Computed values

1. RbTlI2 in R3m, Pb substituting for Tl, 1 in 7: optB86b-vdW cell spin magnetic moment 0.999 Bohr magnetons, largest single-site spin moment (m_max) 0.421 Bohr magnetons
2. trigonal MgPd3Cu2(10-10) surface in P-3m1, 11.1 Å slab: r2SCAN+SOC density of states N(E) averaged over approximately EF ± 0.2 eV 0.258 states/eV per atom